Computed values

Within ωB97M-V/SMD//B3LYP-D4, the Ge(GeH3)(OH)2-GeH3 + F⁻ reaction in water (Ge-Ge cleavage, Ge cluster model) (1 further explicit water, etchant at 1 mol/L, associative path) (remark: this method missed its lab check; with so few waters the separated reactants lie too high, so the etchant seems too reactive) is found to have a reactant-complex free energy at 25 °C, referenced to the free reactants of -1.3 kJ/mol, a first transition-state free energy referenced to the reactants at infinite separation (germanium–fluorine bond formation, 25 °C) of 18.6 kJ/mol, a ΔG of the first intermediate (adduct) vs. separated reactants at 25 °C of 8.6 kJ/mol, a free energy of the second transition state (Ge–Ge bond breaking) with respect to the isolated reactants at 25 °C of 61.3 kJ/mol, a G(INT2) − G(separated reactants) at 25 °C (bond broken, new group on the center) of 55.7 kJ/mol and a TS3 free energy referenced to the free reactants (H transfer, 25 °C) of 79.9 kJ/mol.

Within LC-ωPBE-D3(BJ)/SMD//B3LYP-D4, the aqueous cleavage of the Si-O bond of Si(OH)2-O in the ring Si(OH)2O(SiH2O)2 (a cluster model of strained SiO2) by F⁻ with NH4⁺ (3 further explicit waters, etchant at 1 mol/L, its parts already together, associative path) (remark: this method missed its lab check) is found to have a reactant-complex free energy at 25 °C, referenced to the free reactants of 16.8 kJ/mol, a first transition-state free energy referenced to the reactants at infinite separation (silicon–fluorine bond formation, 25 °C) of 38.8 kJ/mol, a free energy of the adduct intermediate relative to the isolated reactants at 25 °C of 23.7 kJ/mol, a Gibbs free energy change ΔG on going from the separated reactants to the second TS (Si–O scission) at 25 °C of 54.0 kJ/mol and a relative free energy of the product complex (PC) at 25 °C, with the sum of the isolated reactants set to zero of 19.4 kJ/mol.

the aqueous oxidation of the Ge-H bond of Ge(GeH3)F2-H (a cluster model of germanium) by peracetic acid (3 further explicit waters, etchant at 1 mol/L, multistep oxidation) was studied in r²SCAN-D4/SMD//B3LYP-D4 (remark: this method missed its lab check), where its reactant-complex free energy at 25 °C, referenced to the free reactants equals 22.5 kJ/mol, its free energy of the adduct intermediate relative to the isolated reactants at 25 °C equals 31.6 kJ/mol, its Gibbs free energy of TS2 (H–O formation, Ge–H and O–O cleavage, H transfer) relative to the separated reactants at 25 °C equals 68.6 kJ/mol and its relative free energy of the product complex (PC) at 25 °C, with the sum of the isolated reactants set to zero equals -364.9 kJ/mol.

the breaking of the B–F bond of [BF3-F]⁻(aq) by a water molecule with the aid of HF (3 further explicit waters, etchant at 1 mol/L, direct path with no adduct) was studied in LC-ωPBE-D3(BJ)/SMD//B3LYP-D4 (remark: this method missed its lab check), where its reactant-complex free energy at 25 °C, referenced to the free reactants equals 31.6 kJ/mol, its G_rel of the TS (B–O formation + B–F scission + 3 H transfers, 25 °C, zero at isolated reactants) equals 151.9 kJ/mol and its relative free energy of the product complex (PC) at 25 °C, with the sum of the isolated reactants set to zero equals 49.1 kJ/mol.

Within r²SCAN-D4/SMD//B3LYP-D4, Ge–Ge bond cleavage in GeH(GeH3)2-GeH3 (Ge cluster model) by H2O, assisted by H3PO4, in aqueous solution (3 further explicit waters, etchant at 1 mol/L, direct path with no adduct) (remark: this method missed its lab check) is found to have a reactant-complex free energy at 25 °C, referenced to the free reactants of 23.2 kJ/mol, a G(intermediate) − G(separated reactants) at 25 °C (bond broken, new group on the center) of 160.9 kJ/mol and a relative free energy of the product complex (PC) at 25 °C, with the sum of the isolated reactants set to zero of 48.8 kJ/mol.

Within ωB97M-V/SMD//B3LYP-D4, acidic Al–O hydrolysis (cluster: AlCl2(H2O)-OAl(OH)2(H2O), model for: Al2O3, etchant: aq. H3O⁺) (3 further explicit waters, etchant at 1 mol/L, hydrolysis) (remark: this method missed its lab check; includes the metal's uptake of water; the metal may hold too few waters; forms with a further bridge, which can be much lower, were left out) is found to have a reactant-complex free energy at 25 °C, referenced to the free reactants of -46.2 kJ/mol, a free energy barrier to Al–O bond breaking measured from the isolated reactants at 25 °C of -14.4 kJ/mol and a relative free energy of the product complex (PC) at 25 °C, with the sum of the isolated reactants set to zero of -27.6 kJ/mol.

Within r²SCAN-D4/SMD//B3LYP-D4, Si–Si bond oxidation in Si(SiH3)F2-SiH3 (Si cluster model) by aqueous HO2⁻ (1 further explicit water, etchant at 1 mol/L, multistep oxidation) (remark: this method missed its lab check; with so few waters the separated reactants lie too high, so the etchant seems too reactive) is found to have a reactant-complex free energy at 25 °C, referenced to the free reactants of 18.6 kJ/mol, a ΔG of the first intermediate (adduct) vs. separated reactants at 25 °C of 8.4 kJ/mol, a G(TS2) − G(separated reactants), Si–O forming, Si–O breaking, 25 °C of 12.8 kJ/mol, a Gibbs energy of the second intermediate relative to the separated reactants, with the bond intact, 25 °C of -5.5 kJ/mol, a Gibbs energy of the third transition state relative to the separated reactants (Si-O forms and Si-O breaks, 25 °C) of 0.3 kJ/mol and a free energy of adduct intermediate IM3 with respect to the isolated reactants at 25 °C of -62.0 kJ/mol.

Within ωB97M-V/SMD//B3LYP-D4, the aqueous cleavage of the Ge-Ge bond of GeH3-GeH3 (a cluster model of germanium) by NH2O⁻ (3 further explicit waters, etchant at 1 mol/L, direct path with no adduct) (remark: this method missed its lab check) is found to have a reactant-complex free energy at 25 °C, referenced to the free reactants of 26.7 kJ/mol, a G(intermediate) − G(separated reactants) at 25 °C (bond broken, new group on the center) of 71.7 kJ/mol, a relative Gibbs energy of TS2 (Ge-O formation and H transfer, 25 °C, separated reactants = 0) of 114.1 kJ/mol and a relative free energy of the product complex (PC) at 25 °C, with the sum of the isolated reactants set to zero of 31.1 kJ/mol.

Within ωB97M-V/SMD//B3LYP-D4, the cleavage of the Si–Si bond in the Si cluster model SiH2(SiH3)-SiH3 by HF in water (2 further explicit waters, etchant at 1 mol/L, associative path) (remark: this method missed its lab check) is found to have a reactant-complex free energy at 25 °C, referenced to the free reactants of 28.3 kJ/mol, a Gibbs free energy of the first transition state (Si-F bond formation and 2 H transfers) relative to the separated reactants at 25 °C of 114.5 kJ/mol, a free energy of the adduct intermediate relative to the isolated reactants at 25 °C of 111.0 kJ/mol, a G_TS2 − ΣG(isolated reactants) at 25 °C (cleavage of the Si–Si bond and transfer of H) of 120.2 kJ/mol and a relative free energy of the product complex (PC) at 25 °C, with the sum of the isolated reactants set to zero of -55.8 kJ/mol.

the aqueous cleavage of the Si-O bond of Si(CH3)(OH)2-OSiH3 (a cluster model of a low-k organosilicate) by F⁻ (no further explicit waters, etchant at 1 mol/L, associative path) was studied in PBE0-D3(BJ)/SMD//B3LYP-D4 (remark: this method missed its lab check; with so few waters the separated reactants lie too high, so the etchant seems too reactive), where its reactant-complex free energy at 25 °C, referenced to the free reactants equals -42.2 kJ/mol, its first transition-state free energy referenced to the reactants at infinite separation (silicon–fluorine bond formation, 25 °C) equals -5.5 kJ/mol, its free energy of the adduct intermediate relative to the isolated reactants at 25 °C equals -27.1 kJ/mol, its Gibbs free energy change ΔG on going from the separated reactants to the second TS (Si–O scission) at 25 °C equals -3.0 kJ/mol and its relative free energy of the product complex (PC) at 25 °C, with the sum of the isolated reactants set to zero equals -33.9 kJ/mol.

Within ωB97M-V/SMD//B3LYP-D4, the breaking of the Al-O bond in a cluster model of Al2O3, Al(OH)F(H2O)-OAl(OH)2(H2O), by aqueous H2O2 along a pathway that preserves the latter's O-O bond (3 further explicit waters, etchant at 1 mol/L, a path on which the metal first binds the new group) (remark: this method missed its lab check; includes the metal's uptake of water; the metal may hold too few waters; forms with a further bridge, which can be much lower, were left out) is found to have a reactant-complex free energy at 25 °C, referenced to the free reactants of -26.5 kJ/mol.

Within LC-ωPBE-D3(BJ)/SMD//B3LYP-D4, hydrolysis of the Hf–O bond in the HfO2 cluster model Hf(OH)3-OHf(OH)3 by H2O in aqueous solution (2 further explicit waters, in pure water, hydrolysis) (remark: this method missed its lab check; includes the metal's uptake of water; the metal may hold too few waters; forms with a further bridge, which can be much lower, were left out) is found to have a reactant-complex free energy at 25 °C, referenced to the free reactants of -79.2 kJ/mol, a free energy barrier to Hf–O bond breaking measured from the isolated reactants at 25 °C of -27.6 kJ/mol and a relative free energy of the product complex (PC) at 25 °C, with the sum of the isolated reactants set to zero of -29.1 kJ/mol.

Within LC-ωPBE-D3(BJ)/SMD//B3LYP-D4, Si–C bond cleavage in the SiC or SiCO cluster model SiF3-CH2Si(OH)3 by OH⁻ in aqueous solution (3 further explicit waters, etchant at 1 mol/L, associative path) (remark: this method missed its lab check) is found to have a reactant-complex free energy at 25 °C, referenced to the free reactants of -7.5 kJ/mol, a Gibbs energy of the first transition state relative to the separated reactants (2 Si-O bonds form and H transfer, 25 °C) of 44.9 kJ/mol, a free energy of the adduct intermediate relative to the isolated reactants at 25 °C of -14.8 kJ/mol, a ΔG_TS2 relative to the free reactants (Si-C breaking with H transfer, T = 25 °C) of 77.9 kJ/mol and a relative free energy of the product complex (PC) at 25 °C, with the sum of the isolated reactants set to zero of -149.4 kJ/mol.

HBr-induced splitting of Zn(OH)(H2O)2-SeH (ZnSe model cluster) at its Zn–Se bond under aqueous conditions (3 further explicit waters, etchant at 1 mol/L, its parts already together, a path on which the metal first binds the new group) was studied in ωB97M-V/SMD//B3LYP-D4 (remark: this method missed its lab check; includes the metal's uptake of water; the metal may hold too few waters), where its reactant-complex free energy at 25 °C, referenced to the free reactants equals -58.6 kJ/mol, its first transition-state free energy referenced to the reactants at infinite separation (zinc–bromine bond formation, 25 °C) equals -48.6 kJ/mol, its Gibbs free energy change from the separated reactants to the bond-intact intermediate bearing a new non-water ligand on the metal center at 25 °C equals -77.8 kJ/mol, its Gibbs free energy change ΔG on going from the separated reactants to the second TS (Zn–Se scission) at 25 °C equals -29.5 kJ/mol and its relative free energy of the product complex (PC) at 25 °C, with the sum of the isolated reactants set to zero equals -39.3 kJ/mol.

Within ωB97M-V/C-PCM//B3LYP-D4, HCl-induced splitting of Al(OH)2(H2O)-SbH2 (AlSb model cluster) at its Al–Sb bond under aqueous conditions (3 further explicit waters, etchant at 1 mol/L, its parts already together, a path on which the metal first binds the new group) (remark: this method missed its lab check; includes the metal's uptake of water; the metal may hold too few waters) is found to have a reactant-complex free energy at 25 °C, referenced to the free reactants of -42.5 kJ/mol, a Gibbs free energy change ΔG on going from the separated reactants to the second TS (Al–Sb scission) at 25 °C of -11.5 kJ/mol, a Gibbs energy of the second intermediate relative to the separated reactants (with the bond broken and a new group other than water on the metal, 25 °C) of -38.6 kJ/mol and a TS3 free energy referenced to the free reactants (H transfer, 25 °C) of -30.9 kJ/mol.

the aqueous cleavage of the Si-C bond of the corner unit SiH-CH2 of the Si4(CH2)6 cage, H-terminated at its other corners (cluster model of SiC), by HF2⁻ (3 further explicit waters, etchant at 1 mol/L, direct path with no adduct) was studied in PBE0-D3(BJ)/SMD//B3LYP-D4 (remark: this method missed its lab check), where its reactant-complex free energy at 25 °C, referenced to the free reactants equals 27.2 kJ/mol, its TS ΔG relative to infinitely separated reactants, Si-F bond formation, Si-C bond cleavage and H transfer, 25 °C equals 167.7 kJ/mol and its relative free energy of the product complex (PC) at 25 °C, with the sum of the isolated reactants set to zero equals -39.8 kJ/mol.

Within ωB97M-V/C-PCM//B3LYP-D4, aqueous H2O2 oxidation, with NH3 participating, of the Si–Ge bond in a cluster mimicking SiGe (SiH(GeH3)(OH)-GeH3) (3 further explicit waters, etchant at 1 mol/L, its parts already together, multistep oxidation) (remark: this method missed its lab check) is found to have a reactant-complex free energy at 25 °C, referenced to the free reactants of 21.2 kJ/mol, a Gibbs free energy difference ΔG at 25 °C of transition state 1 (Si-O formation accompanied by H transfer) with respect to the sum of the isolated reactants of 43.0 kJ/mol, a free energy of the adduct intermediate relative to the isolated reactants at 25 °C of 33.9 kJ/mol, a Gibbs free energy of TS2 (Ge–O bond formation, Si–Ge and O–O bond cleavage, H transfer) relative to the separated reactants at 25 °C of 49.1 kJ/mol and a relative free energy of the product complex (PC) at 25 °C, with the sum of the isolated reactants set to zero of -426.6 kJ/mol.

HF/H3PO4-induced Si–O scission in Si(OSiH3)3-OSiH3 (a cluster mimicking SiO2) in aqueous medium (3 further explicit waters, etchant at 1 mol/L, its parts already together, associative path) was studied in ωB97M-V/C-PCM//B3LYP-D4 (remark: this method missed its lab check), where its reactant-complex free energy at 25 °C, referenced to the free reactants equals 47.5 kJ/mol, its Gibbs free energy difference ΔG at 25 °C of transition state 1 (Si-F formation accompanied by H transfer) with respect to the sum of the isolated reactants equals 83.2 kJ/mol, its ΔG of the first intermediate (adduct) vs. separated reactants at 25 °C equals 62.3 kJ/mol, its relative Gibbs energy of TS2 (hydrogen transfer, 25 °C, separated reactants as zero) equals 71.5 kJ/mol, its G(INT2, adduct) − G(separated reactants) at 25 °C equals 60.0 kJ/mol and its TS3 free energy vs. free reactants (Si-O bond rupture, 25 °C) equals 60.7 kJ/mol.

Ge-H oxidation in GeH3-H by H2O2 with F⁻ in water (3 further explicit waters, etchant at 1 mol/L, its parts already together, one-step oxidation) was studied in r²SCAN-D4/SMD//B3LYP-D4 (remark: this method missed its lab check), where its reactant-complex free energy at 25 °C, referenced to the free reactants equals 20.5 kJ/mol, its ΔG_TS relative to separated reactants, Ge-O formation, H-O formation, Ge-H scission, O-O scission and H transfer, 25 °C equals 129.0 kJ/mol and its relative free energy of the product complex (PC) at 25 °C, with the sum of the isolated reactants set to zero equals -334.7 kJ/mol.

the aqueous cleavage of the Si-N bond of SiF3-NHSi(CH3)3 (a cluster model of SiCN) by HF2⁻ (3 further explicit waters, etchant at 1 mol/L, associative path) was studied in PBE0-D3(BJ)/SMD//B3LYP-D4 (remark: this method missed its lab check), where its reactant-complex free energy at 25 °C, referenced to the free reactants equals 30.8 kJ/mol, its ΔG of the first intermediate (adduct) vs. separated reactants at 25 °C equals -6.0 kJ/mol, its free energy of the second transition state (2 hydrogen transfers) with respect to the isolated reactants at 25 °C equals 6.0 kJ/mol, its G(INT2, adduct) − G(separated reactants) at 25 °C equals -10.5 kJ/mol, its free energy of the Si–O bond-forming transition state TS3 relative to the isolated reactants at 25 °C equals -4.4 kJ/mol and its free energy of adduct intermediate IM3 with respect to the isolated reactants at 25 °C equals -36.3 kJ/mol.

the aqueous cleavage of the Si-N bond of SiCl(OH)2-NHSiH3 (a cluster model of nitride with leftover Cl) by water (helped by NH3) (3 further explicit waters, etchant at 1 mol/L, associative path) was studied in ωB97M-V/C-PCM//B3LYP-D4 (remark: this method missed its lab check), where its reactant-complex free energy at 25 °C, referenced to the free reactants equals 16.4 kJ/mol, its Gibbs free energy of the first transition state (Si-O bond formation and 2 H transfers) relative to the separated reactants at 25 °C equals 56.9 kJ/mol, its ΔG of the first intermediate (adduct) vs. separated reactants at 25 °C equals 5.5 kJ/mol, its relative Gibbs energy of TS2 (hydrogen transfer, 25 °C, separated reactants as zero) equals 65.4 kJ/mol, its G(INT2, adduct) − G(separated reactants) at 25 °C equals -7.3 kJ/mol and its Gibbs free energy change from the isolated reactants to the third transition state (coupled Si-N cleavage and H transfer) at 25 °C equals 14.1 kJ/mol.

Within r²SCAN-D4/SMD//B3LYP-D4, the aqueous cleavage of the Si-Br bond of Si(SiH3)3-Br (a cluster model of silicon after a halogen's etch) by acid hydrolysis with H3O⁺ (4 further explicit waters, etchant at 1 mol/L, associative path) (remark: this method missed its lab check; probably too high, as the hydronium must stay beside the bond) is found to have a reactant-complex free energy at 25 °C, referenced to the free reactants of 34.7 kJ/mol, a free energy of the adduct intermediate relative to the isolated reactants at 25 °C of 43.2 kJ/mol and a relative free energy of the product complex (PC) at 25 °C, with the sum of the isolated reactants set to zero of 38.7 kJ/mol.

the aqueous cleavage of the In-O bond of In(OH)2(H2O)-OIn(OH)2(H2O) (a cluster model of In2O3) by OH⁻ (3 further explicit waters, etchant at 1 mol/L, hydrolysis) was studied in ωB97M-V/SMD//B3LYP-D4 (remark: this method missed its lab check; includes the metal's uptake of water; the metal may hold too few waters; forms with a further bridge, which can be much lower, were left out), where its reactant-complex free energy at 25 °C, referenced to the free reactants equals -68.8 kJ/mol and its relative free energy of the product complex (PC) at 25 °C, with the sum of the isolated reactants set to zero equals -44.2 kJ/mol.

the aqueous cleavage of the Si-O bond of Si(OH)3-OGe(OH)3 (a cluster model of SiGe's oxide) by two HF (3 further explicit waters, etchant at 1 mol/L, its parts already together, associative path) was studied in ωB97M-V/C-PCM//B3LYP-D4 (remark: this method missed its lab check), where its reactant-complex free energy at 25 °C, referenced to the free reactants equals 37.6 kJ/mol, its first transition-state free energy referenced to the reactants at infinite separation (silicon–fluorine bond formation, 25 °C) equals 57.8 kJ/mol, its free energy of the adduct intermediate relative to the isolated reactants at 25 °C equals 35.5 kJ/mol, its ΔG(TS2, Si–O cleavage + H transfer) vs. separated reactants at 25 °C equals 39.4 kJ/mol and its relative free energy of the product complex (PC) at 25 °C, with the sum of the isolated reactants set to zero equals 3.8 kJ/mol.